DFT results

Within DFT-r2SCAN, the (150) surface plane of orthorhombic Hf2MgN3 [Immm] is found to have a vacuum work function of 2.20 eV.

Within DFT-r2SCAN, the (331) surface of HfTaRe2 [Fm-3m] is found to have a vacuum work function of 4.27 eV.

Within DFT-r2SCAN, the (01-18) surface plane of rhombohedral N3Y4 [R-3m] is found to have a vacuum work function of 2.35 eV.

Within DFT-r2SCAN, the (10-11) surface plane of rhombohedral Cu15Sr2Zn2 [R-3m] is found to have a vacuum work function of 3.22 eV.